Computed values

triclinic Ag9AlS6 (#1); r²SCAN; Bader volume averaged over Ag sites 18.8 Å3; Bader volume averaged over Al sites 5.1 Å3; Bader volume averaged over S sites 23.4 Å3
Sb4O5F2 (P21/c); r2SCAN+rVV10; Bader volume averaged over Sb sites 21.2 Å3; Bader volume averaged over O sites 15.0 Å3; Bader volume averaged over F sites 16.9 Å3
TlRu2(P2O7)2 (P-1); r²SCAN; Bader volume averaged over Tl sites 27.8 Å3; Bader volume averaged over Ru sites 11.3 Å3; Bader volume averaged over P sites 2.8 Å3; Bader volume averaged over O sites 14.6 Å3
α-N2O4; r2SCAN+rVV10; Bader volume averaged over N sites 6.6 Å3; Bader volume averaged over O sites 14.7 Å3
cubic Mg4Rh7Ge6 (#229); r²SCAN; Bader volume averaged over Mg sites 5.7 Å3; Bader volume averaged over Rh sites 19.3 Å3; Bader volume averaged over Ge sites 17.5 Å3
hexagonal Sc6GaSb2 (#189); r²SCAN; Bader volume averaged over Sc sites 14.6 Å3; Bader volume averaged over Ga sites 36.3 Å3; Bader volume averaged over Sb sites 41.1 Å3
cubic Mn2Co6C (#225); r²SCAN; Bader volume averaged over Mn sites 10.7 Å3; Bader volume averaged over Co sites 11.2 Å3; Bader volume averaged over C sites 7.6 Å3
orthorhombic Sc6Rh5Pt (#65); r²SCAN; Bader volume averaged over Sc sites 10.1 Å3; Bader volume averaged over Rh sites 23.0 Å3; Bader volume averaged over Pt sites 25.3 Å3
monoclinic Sr2Ca3P4 (#14); r²SCAN; Bader volume averaged over Sr sites 19.6 Å3; Bader volume averaged over Ca sites 14.4 Å3; Bader volume averaged over P sites 35.5 Å3
SmCo4B (P6/mmm); r²SCAN; Bader volume averaged over Sm sites 16.4 Å3; Bader volume averaged over Co sites 12.6 Å3; Bader volume averaged over B sites 8.4 Å3
Zr3Ni4Sb4 (I-42m); r²SCAN; Bader volume averaged over Zr sites 14.5 Å3; Bader volume averaged over Ni sites 16.3 Å3; Bader volume averaged over Sb sites 28.1 Å3
tetragonal ZrCu4Si2 (#136); r²SCAN; Bader volume averaged over Zr sites 14.2 Å3; Bader volume averaged over Cu sites 12.2 Å3; Bader volume averaged over Si sites 15.4 Å3
hexagonal NdCo3Ga2 (#191); r²SCAN; Bader volume averaged over Nd sites 18.7 Å3; Bader volume averaged over Co sites 14.2 Å3; Bader volume averaged over Ga sites 15.5 Å3
orthorhombic YCoGa4 (#51); r²SCAN; Bader volume averaged over Y sites 15.8 Å3; Bader volume averaged over Co sites 14.2 Å3; Bader volume averaged over Ga sites 17.4 Å3
triclinic C28H26N4NiO10 (#2); r2SCAN+rVV10; Bader volume averaged over N sites 14.9 Å3; Bader volume averaged over H sites 4.9 Å3; Bader volume averaged over Ni sites 8.8 Å3; Bader volume averaged over C sites 9.7 Å3; Bader volume averaged over O sites 17.0 Å3
monoclinic Bi2AlS4Cl (#12); r2SCAN+rVV10; Bader volume averaged over Bi sites 21.4 Å3; Bader volume averaged over Al sites 5.0 Å3; Bader volume averaged over S sites 26.0 Å3; Bader volume averaged over Cl sites 26.8 Å3
tetragonal ZrFeIn5 (#123); r²SCAN; Bader volume averaged over Zr sites 17.6 Å3; Bader volume averaged over Fe sites 14.8 Å3; Bader volume averaged over In sites 23.6 Å3
orthorhombic Y3Ru2Zn3 (#63); r²SCAN; Bader volume averaged over Y sites 16.8 Å3; Bader volume averaged over Ru sites 25.4 Å3; Bader volume averaged over Zn sites 19.7 Å3
monoclinic Nb2PdS6 (#12); r2SCAN+rVV10; Bader volume averaged over Pd sites 17.1 Å3; Bader volume averaged over Nb sites 11.7 Å3; Bader volume averaged over S sites 22.4 Å3
RuO4 (P-43n); r2SCAN+rVV10; Bader volume averaged over Ru sites 11.0 Å3; Bader volume averaged over O sites 15.2 Å3
orthorhombic Ba2Pt4Zn5 (#69); r²SCAN; Bader volume averaged over Ba sites 26.0 Å3; Bader volume averaged over Pt sites 25.4 Å3; Bader volume averaged over Zn sites 15.1 Å3
ZrVCu (Amm2); r²SCAN; Bader volume averaged over Zr sites 16.1 Å3; Bader volume averaged over V sites 15.3 Å3; Bader volume averaged over Cu sites 16.8 Å3
Fr2Rb3AtO6 (C2/m); r²SCAN; Bader volume averaged over Fr sites 37.2 Å3; Bader volume averaged over Rb sites 26.1 Å3; Bader volume averaged over At sites 11.8 Å3; Bader volume averaged over O sites 16.9 Å3
Sc3PdAl12 (P4/mmm); r²SCAN; Bader volume averaged over Sc sites 11.5 Å3; Bader volume averaged over Pd sites 23.4 Å3; Bader volume averaged over Al sites 17.3 Å3
tetragonal Ag3BiO3 (#80); r²SCAN; Bader volume averaged over Ag sites 18.4 Å3; Bader volume averaged over Bi sites 19.2 Å3; Bader volume averaged over O sites 12.4 Å3
tetragonal LaIn(AsO4)2 (#82); r²SCAN; Bader volume averaged over La sites 16.8 Å3; Bader volume averaged over In sites 11.9 Å3; Bader volume averaged over As sites 7.1 Å3; Bader volume averaged over O sites 12.8 Å3
monoclinic KCa2BiCl8 (#10); r2SCAN+rVV10; Bader volume averaged over K sites 19.9 Å3; Bader volume averaged over Ca sites 13.6 Å3; Bader volume averaged over Bi sites 20.3 Å3; Bader volume averaged over Cl sites 34.8 Å3
cubic Co2HfIn (#225); r²SCAN; Bader volume averaged over Co sites 15.1 Å3; Bader volume averaged over Hf sites 13.7 Å3; Bader volume averaged over In sites 17.1 Å3
monoclinic CrMn2Fe6 (#12); r²SCAN; Bader volume averaged over Cr sites 11.9 Å3; Bader volume averaged over Mn sites 11.9 Å3; Bader volume averaged over Fe sites 12.5 Å3
rhombohedral ZrNb(PO4)3 (#161); r²SCAN; Bader volume averaged over Zr sites 9.9 Å3; Bader volume averaged over Nb sites 8.9 Å3; Bader volume averaged over P sites 2.8 Å3; Bader volume averaged over O sites 16.8 Å3
tetragonal Fe5Pt4 (#139); r²SCAN; Bader volume averaged over Fe sites 10.6 Å3; Bader volume averaged over Pt sites 17.8 Å3
3R-CaSi2 (#166); r²SCAN; Bader volume averaged over Ca sites 14.8 Å3; Bader volume averaged over Si sites 26.2 Å3